formula	space group	theory	remark	electronic thermal conductivity at 300 K from the Wiedemann–Franz law (r2SCAN) [W m⁻¹ K⁻¹]	Debye velocity vD [km/s]	fastest elastic wave speed in any crystal direction [km/s]	lowest elastic wave velocity along any direction [km/s]	polycrystalline acoustic impedance [MRayl]	minimum lattice thermal conductivity at 300 K (Cahill model) [W m⁻¹ K⁻¹]
fluorite-type PtGa₂	Fm3̄m	PBEsol	metallic, and in good metals electrons carry most of the heat	68.00	1.66	4.01	1.21	41.8	0.54